{"compound": "Sc2O2ClBr", "space_group": "Pmm2", "system": "sheet, 2 layers", "method": "N12", "mean electron effective mass [m_e]": 1.23}
{"compound": "tetragonal HgZn2Te3", "space_group": "I-4m2", "method": "PBEsol", "mean electron effective mass [m_e]": 0.04}
{"compound": "cubic Cu3SbSe4", "space_group": "P-43m", "system": "neutral copper vacancy defect, 32-site supercell, all Δμ = 0 relative to the elemental phases", "method": "HSE06", "remark": "doubtful: it includes the strain energy of another functional's geometry", "formation energy [eV]": 1.1}
{"compound": "rhombohedral Au4Zn", "space_group": "R-3m", "system": "(10-11) surface plane, film thickness 7.5 Å", "method": "r²SCAN", "work function [eV]": 4.8}
{"compound": "In5Ga3As8", "space_group": "R3", "system": "Pb substituting for Ga, 1 in 6", "method": "HSE06", "remark": "doubtful: it includes the strain energy of another functional's geometry", "substitution energy [eV]": 1.0}
{"compound": "orthorhombic La5Ga2", "space_group": "Ibam", "system": "(100) surface plane, film thickness 7.9 Å", "method": "HSE06", "remark": "doubtful: it includes the strain energy of another functional's geometry", "surface energy [J/m2]": 1.0}
{"compound": "monoclinic Zr2Sn3Se10", "space_group": "C2/m", "method": "rVV10", "shear modulus (Hill average) [GPa]": 17.01, "Young's modulus (Hill average) [GPa]": 43.63, "Poisson's ratio (Hill average)": 0.282}
{"compound": "PdNiGeSi", "space_group": "Pmc21", "system": "(010) surface, 11.8 Å film", "method": "r²SCAN", "mean distance to the nearest neighbour [Å]": 2.357, "distance between the film's outermost nuclei [Å]": 10.75, "shortest distance between two atoms [Å]": 2.290}
{"compound": "V2AlC MAX phase", "space_group": "P63/mmc", "system": "iridium at the vanadium position, 1 out of 16", "method": "HSE06", "density of states within about 0.4 eV of the Fermi level [states/eV per atom]": 0.362}
{"compound": "WMo3P6As2", "space_group": "Cm", "system": "Te substituting for P (site 2 of 6), 1 in 18", "method": "r2SCAN+SOC", "density of states within about 0.4 eV of the Fermi level [states/eV per atom]": 0.178}
{"compound": "monoclinic Ga4N2PAs", "space_group": "Cm", "method": "PBEsol", "density of states within about 0.4 eV of the Fermi level [states/eV per atom]": 0.104}
{"compound": "trigonal TiPdGe", "space_group": "P31m", "system": "silicon at the palladium position, 1 out of 9", "method": "r²SCAN", "density of states within about 0.4 eV of the Fermi level [states/eV per atom]": 0.637}